We ran PET-OMat-S (machine-learned potential) on Zr2VMnGe2 (P-4m2, tetragonal) and found that its lowest optical phonon at the zone centre (negative if imaginary) is 101.9 cm⁻¹.
When AgCu2Sn4 (R-3m, rhombohedral) is calculated with PET-MAD-S 1.6 (machine-learned potential), the lowest optical phonon at the zone centre (negative if imaginary) is 57.38 cm⁻¹.
When LaCoBC (P4/nmm, tetragonal) is calculated with PET-OMat-S (machine-learned potential), the lowest optical phonon at the zone centre (negative if imaginary) is 95.78 cm⁻¹.
We ran PET-OMAD-S (machine-learned potential) on LaRuSn (C2/m, monoclinic) and found that its lowest optical phonon at the zone centre (negative if imaginary) is 70.72 cm⁻¹.
When YCo2Zn (R3m, rhombohedral) is calculated with SevenNet-l3i5 (machine-learned potential), the lowest optical phonon at the zone centre (negative if imaginary) is 102.5 cm⁻¹.
When Ni3Au2CuSn6 (P-3m1, trigonal) is calculated with DFT (PBEsol), the lowest optical phonon at the zone centre (negative if imaginary) is 46.50 cm⁻¹.
We ran DFT (PBEsol) on Pb4CdS5 (I4/m, tetragonal) and found that its lowest optical phonon at the zone centre (negative if imaginary) is -37.62 cm⁻¹.
When Hf2Sn (I4/mmm, tetragonal) is calculated with DFT (PBEsol), the lowest optical phonon at the zone centre (negative if imaginary) is 145.7 cm⁻¹.
When TaSi2C3 (Cmc21, orthorhombic) is calculated with PET-OMat-S (machine-learned potential), the lowest optical phonon at the zone centre (negative if imaginary) is 111.3 cm⁻¹.
When Ni6GeTe2 (I4mm) is calculated with SevenNet-l3i5 (machine-learned potential), the lowest optical phonon at the zone centre (negative if imaginary) is 47.05 cm⁻¹.
When ZrPd2Al5 (I4/mmm, tetragonal) is calculated with MACE-MPA-0 (machine-learned potential), the lowest optical phonon at the zone centre (negative if imaginary) is 114.1 cm⁻¹.
When MoIrAl (Imma) is calculated with PET-OMat-S (machine-learned potential), the lowest optical phonon at the zone centre (negative if imaginary) is 69.57 cm⁻¹.
When PdCo2NiGe2 (P3m1) is calculated with SevenNet-0 (machine-learned potential), the lowest optical phonon at the zone centre (negative if imaginary) is 70.17 cm⁻¹.
When V5Ru6Si (Cmmm, orthorhombic) is calculated with DFT (PBEsol), the lowest optical phonon at the zone centre (negative if imaginary) is 68.19 cm⁻¹.
We ran rVV10 on In7GaSe8 (R3m) and found that its lowest optical phonon at the zone centre (negative if imaginary) is 38.88 cm⁻¹.
When MgNi5 (Cmmm, orthorhombic) is calculated with EAM (force field), the lowest optical phonon at the zone centre (negative if imaginary) is 58.11 cm⁻¹.